Computed values

Compound	Symmetry	Theory	Result
RbCo5Ti5F36	P-1	r²SCAN+U	bulk modulus B_0 10 GPa
KLi2Ca4Fe8As8P4	C2/m	r2SCAN meta-GGA	volume per atom 18.7 Å³/atom
Pd2O(SO4)	P2/m	r²SCAN+rVV10	mass per unit volume 5.48 g cm⁻³; energy relative to competing phases 24 meV atom⁻¹; cohesive energy (E_coh) 4.23 eV/atom; DOS at the Fermi level 0.05 per eV per atom
ZnNiFeGaO5	P3m1	r²SCAN+U	volume per atom 10.6 Å³/atom
Zr2SnO5	P2_1/m	r²SCAN+rVV10	E_f -3.02 eV/atom
Hf3O5	P2_1	r2SCAN meta-GGA	mass per unit volume 10.43 g cm⁻³; energy relative to competing phases 48 meV atom⁻¹; cohesive energy (E_coh) 7.68 eV/atom; DOS at the Fermi level 0.06 per eV per atom
Y3B2	Pmma	r2SCAN meta-GGA	net spin moment 0.00 μB/atom
EuPtTiTe5	Pm	r2SCAN meta-GGA	E_f -0.90 eV/atom
BaZn2AsP	P2_1/c	r2SCAN meta-GGA	volume per atom 23.1 Å³/atom
Ti2TaMn3Ge3	Amm2	GGA-PBEsol	mass per unit volume 8.98 g cm⁻³; energy relative to competing phases -2 meV atom⁻¹; DOS at the Fermi level 0.36 per eV per atom
BPTeSe3	P1	r²SCAN+rVV10	E_f -0.08 eV/atom
Mn5TeCl9	P-3m1	a test of r²SCAN+rVV10's magnetic order (no splitting calculated)	average altermagnetic spin splitting (HSE06) 0.000 eV
Ba2OSe	P4/nmm	HSE06 hybrid DFT	calculated E_g 3.03 eV
Ta5MoC4	P4mm	r2SCAN meta-GGA	calculated E_g 0.00 eV
ZnGa2SiO6	Pbcm	r2SCAN meta-GGA	calculated minimum direct energy gap 3.66 eV
MgZrTe3	C2/m	r²SCAN+rVV10	E_f -0.91 eV/atom